* aluminum nitride (AlN), Ge<sub>Al</sub>-Hf<sub>Al</sub>, charge -2: r²SCAN (remark: such values missed their lab check) ΔE<sub>B</sub>(N 1s) w.r.t. perfect bulk (initial-state approx., 1 atom, 4.2 Å from defect center) -1.37 eV, ΔE<sub>B</sub>(N 1s) w.r.t. perfect bulk (initial-state approx., 1 atom, 4.3 Å from defect center) -1.37 eV
* h-BN (P63/mmc), O on N's site next to interstitial H, at the measured lattice, charge 0: r²SCAN (remark: such values missed their lab check) N 1s ΔBE (initial state, defective minus perfect crystal, 2-atom average at 2.2 Å from the defect center) -0.54 eV, N 1s ΔBE (initial state, defective minus perfect crystal, 2-atom average at 2.6 Å from the defect center) 0.30 eV, N 1s ΔBE (initial state, defective minus perfect crystal, 2-atom average at 3.0 Å from the defect center) 0.36 eV, ΔE<sub>B</sub>(N 1s) w.r.t. perfect bulk (initial-state approx., 1 atom, 3.2 Å from defect center) -0.20 eV
* gallium nitride (GaN), Ir<sub>i</sub>, charge -1: r²SCAN (remark: such values missed their lab check) N 1s ΔBE (initial state, defective minus perfect crystal, 2-atom average at 3.5 Å from the defect center) -0.26 eV